{"compound": "a-InGaZnO4 (cooling rate 270 K/ps)", "system": "O atom (bonded to 1 In and 2 Ga; 3.21 Å from the defect) at an O vacancy holding two H (charge 0; as two H on metals; the missing O was bonded to 2 In, 1 Ga and 1 Zn; nearest metals Ga at 1.8 Å, In at 2.2 Å, In at 2.3 Å, Zn at 2.3 Å and In at 3.6 Å)", "method": "r2SCAN meta-GGA", "remark": "not checked against measurements; a learned potential made the glass; with the core hole its sign may differ", "initial-state O 1s binding energy relative to the average for oxygen in the defect-free film [eV]": 0.09, "initial-state ΔBE(O 1s) vs. the same atom without the defect [eV]": 0.00}